Calculated properties

cubic Ti6Sn2N (Fm-3m, cubic) by DFT-r2SCAN -> bulk modulus B 138 GPa
orthorhombic Sr7Mn6O18(O2) (Amm2, orthorhombic) by DFT-r2SCAN -> bulk modulus B 81 GPa
rhombohedral CaLaSb2 (R-3m, rhombohedral) by DFT-r2SCAN -> bulk modulus B 42 GPa
orthorhombic Ta2Ga3As (Amm2, orthorhombic) by DFT-r2SCAN -> bulk modulus B 152 GPa